{"compound": "non-crystalline InGaZnO4 formed by cooling at 270 kelvin per picosecond", "system": "O atom (bonded to 2 In, 1 Ga and 1 Zn; 2.93 Å from the defect) at an O vacancy (charge +2; the missing O was bonded to 1 In, 1 Ga and 2 Zn; nearest metals Ga at 2.2 Å, In at 2.4 Å, Zn at 2.7 Å, Zn at 2.9 Å and Ga at 3.3 Å)", "method": "HSE06 on r²SCAN geometries", "remark": "such values missed their lab check; a learned potential made the glass; the sign means little, as η is near 1", "¹⁷O C_Q [MHz]": -4.46}